* HfWTe$_4$ (space group P$\bar{6}$m2): PET-MAD-S 1.6 (machine-learned potential) (remark: doubtful: it includes the strain energy of another functional's geometry) ΔE$_f$ -0.43 eV atom⁻¹
* Zn$_5$Mg$_2$O$_7$ (space group Cm): DFT-PBEsol ΔE$_f$ -1.83 eV atom⁻¹